Computed values

compound	space group	case	functional	electron affinity [eV]
Ga3AsSb2 (11-20)	P3m1, No. 156	8.5 Å slab	PBE+D3	3.91